Calculated properties

Co(tmeda)Cl adsorbed on Co/Si-terminated CoSi2(110), tmeda: tetramethylethylenediamine; RPBE//rev-vdW-DF2 (remark: the same calculation in rev-vdW-DF2 missed its lab check; some starts fell apart, so it may be short-lived); ΔE_f (vs. Co(s), CH4(g), NH3(g), HCl(g), H2(g)): 6.45 eV
Ni(PF3)3 on Al-terminated Ni2Al3(10-11); optB88-vdW//rev-vdW-DF2 (remark: the same calculation in rev-vdW-DF2 missed its lab check; some starts fell apart, so it may be short-lived); ΔE_form (ref. Ni(s), HF(g), PH3(g), H2(g)): -7.68 eV
CH3O on the (110) surface of molybdenum precovered with 1.7 C6H6 species per nm², 1.75 nm² cell; optB88-vdW//rev-vdW-DF2 (remark: the same calculation in rev-vdW-DF2 missed its lab check on clean surfaces); ΔE_form with CH4, H2O and H2 gases as the energy reference: -0.51 eV
interstitial hydrogen in amorphous tin zinc oxide (Sn:Zn = 2:1), mean over 6 sites with 1 Sn around the site, Fermi level at the conduction band minimum, against ½H2; HSE06 (remark: a learned potential made the glass; not checked against measurements); formation energy E_form at net charge -1, using only hydride-type structures at net charge -1: 1.35 eV
HCOO on the (211) surface of rhodium precovered with 9.4 CO species per nm², 1.07 nm² cell; optB88-vdW//rev-vdW-DF2 (remark: the same calculation in rev-vdW-DF2 missed its lab check on clean surfaces); ΔE_form with H2O, CH4 and H2 gases as the energy reference: 1.61 eV; shift in adsorption energy vs. the clean surface (positive if weaker): 1.05 eV
near-interfacial O_i defect in an a-HfO2/a-InGaZnO4 stack, 1.1 Å into the amorphous HfO2 from interface 2, bonded to 1 Hf + 1 O + 1 Zn at charge +2, bonded to 3 Hf at charge -2, Fermi level at the VBM of amorphous InGaZnO4, against O2 molecules; HISS (remark: one site in one model; not checked against measurements); E^f (q = 0): 0.94 eV; E^f (q = -1): 4.40 eV; E^f (q = -2): 6.76 eV
interstitial hydrogen in amorphous indium–gallium–tin–zinc oxide, In:Ga:Sn:Zn = 2:1:1:2, mean over sites, Fermi level at the conduction band minimum, against ½H2; HSE06 (remark: a learned potential made the glass; not checked against measurements); defect formation energy E^f[X^q] for q = +1: -0.90 eV; formation energy E_form at net charge -1, using only hydride-type structures at net charge -1: 1.28 eV
As on Ga's site near the interface of Al2O3 on In0.5Ga0.5As(110), 9.1 Å into the In0.5Ga0.5As from interface 2, the lower (110) face of In0.5Ga0.5As against Al2O3, at a site bonded to 4 As, Fermi level at the VBM of In0.5Ga0.5As, against grey As and α-Ga; HISS (remark: one site in one model; a hybrid's energy for a metal is a doubtful reference; not checked against measurements); E^f (q = +2): 1.59 eV; E^f (q = +1): 1.91 eV; E^f (q = 0): 2.60 eV